Simulation summary

With r²SCAN+rVV10, we obtain for the reaction O-H* + HfCl4 → O-HfCl3* + HCl on Cu2O(100) model of the Cu native oxide, with 5.6 bridging OH sites per nm² (1.43 nm² supercell) a r(Hf–O) for the bond formed, product structure of 1.90 Å.
With r²SCAN+rVV10, we obtain for the reaction HfCp(OMe)3 → Hf(C5H5)(OMe)2* + OMe* (HfCp(OMe)3 = (cyclopentadienyl)trimethoxohafnium) on amorphous Al2O3 film surface with an areal OH density of 7.2/nm² (1.11 nm² supercell) (remark: one patch of a glass that a learned potential made; the slab has a lower form) a r(Hf–O) for the bond formed, product structure of 2.38 Å and a r(O–Al) for the bond formed, product structure of 1.76 Å.
Calculations on the reaction O-H* + Hf(NMe2)4 → O-Hf(NMe2)3* + HNMe2 (first ligand exchange) on hydroxylated monoclinic HfO2(001), with 7.6 bridging OH per nm² (1.06 nm² cell) with r²SCAN+rVV10 yield a d_Hf-O (new bond, final state) of 2.13 Å.
Calculations on the reaction Hf(NMe2)4 → Hf(NMe2)3* + NMe2* (dissociative adsorption) on bare hexagonal La2O3(0001) (1.20 nm² surface cell) with r²SCAN+rVV10 yield a d_Hf-O (new bond, final state) of 1.95 Å and a d_N-La (new bond, final state) of 2.53 Å.
With r²SCAN+rVV10, we obtain for the reaction O-H* + HfCp(NMe2)3 → O-Hf(C5H5)(NMe2)2* + HNMe2 (first ligand exchange) on α-cristobalite SiO2(101) terminated by 4.9 non-geminal single silanol groups per nm² (1.63 nm² surface cell) a d_Hf-O (new bond, final state) of 1.96 Å.
With r²SCAN+rVV10, we obtain for the reaction O-H* + Hf(NO3)4 → O-Hf(NO3)3* + HNO3 on amorphous Ta2O5 film surface with an areal OH density of 4.7/nm² (1.27 nm² supercell) (remark: one patch of a glass that a learned potential made; the slab has a lower form) a r(Hf–O) for the bond formed, product structure of 1.85 Å.
With r²SCAN+rVV10, we obtain for the reaction O-H* + HfCl4 → O-HfCl3* + HCl (first ligand exchange) on hydroxylated anatase TiO2(001) with 4.7 terminal OH/nm² (1.28 nm² surface cell) a d_Hf-O (new bond, final state) of 1.95 Å.
Calculations on the reaction O-H* + Hf(OiPr)4 → O-Hf(OiPr)3* + iPrOH (Hf(OiPr)4 = tetraisopropoxohafnium) on β-Si3N4(0001) surface terminated with 6.0 OH nm⁻² and 6.0 NH nm⁻² (1.50 nm² supercell) with r²SCAN+rVV10 (remark: the slab has a lower form) yield a r(Hf–O) for the bond formed, product structure of 1.96 Å.
Calculations on the reaction O-H* + HfCl4 → O-HfCl3* + HCl on OH-terminated wz-CoO(0001), 5.7 bridge-bonded OH per nm², a model for cobalt's native oxide (1.40 nm² supercell) with r²SCAN+rVV10 (remark: other bonds change too) yield a r(Hf–O) for the bond formed, product structure of 1.90 Å.
Calculations on the reaction HfCp(OMe)3 → Hf(C5H5)(OMe)2* + OMe* (with one of the surface's OH pulled off it and onto the Hf; HfCp(OMe)3 = (cyclopentadienyl)trimethoxohafnium) on hydroxylated m-ZrO2(-111) with 4.5 bridging OH/nm² (1.33 nm² supercell) with r²SCAN+rVV10 (remark: the product is barely a minimum) yield a r(Hf–O) for the bond formed, product structure of 2.08 Å and a r(O–Zr) for the bond formed, product structure of 2.01 Å.
With r²SCAN+rVV10, we obtain for the reaction O-H* + HfCp2Cl2 → O-Hf(C5H5)Cl2* + CpH (HfCp2Cl2 = dichlorobis(cyclopentadienyl)hafnium) on O-terminated TiN(111) with 1 ML O on the sites of the next N layer and H on 1/3 of the O atoms (0.93 nm² supercell) a r(Hf–O) for the bond formed, product structure of 2.37 Å.
With r²SCAN+rVV10, we obtain for the reaction O-H* + Hf(OtBu)4 → O-Hf(OtBu)3* + tBuOH (Hf(OtBu)4 = tetrakis(tert-butoxo)hafnium) on amorphous WO3 with 4.1 OH per nm² (a model of tungsten's native oxide) (1.46 nm² cell) (remark: one patch of a glass that a learned potential made) a r(Hf–O) for the bond formed, product structure of 2.12 Å.
Calculations on the reaction O-H* + Hf(NMe2)4 → O-Hf(NMe2)3* + HNMe2 (first ligand exchange) on AlN(10-10) surface terminated by one OH per top-layer Al and one H per top-layer N (0.93 nm² surface cell) with r²SCAN+rVV10 yield a d_Hf-O (new bond, final state) of 1.93 Å.
Calculations on the reaction HfCl4 → HfCl3* + Cl* (dissociative adsorption) on bare rutile SnO2(110) (1.29 nm² surface cell) with r²SCAN+rVV10 (remark: sensitive to the slab's thickness) yield a d_Hf-O (new bond, final state) of 2.03 Å and a d_Cl-Sn (new bond, final state) of 2.36 Å.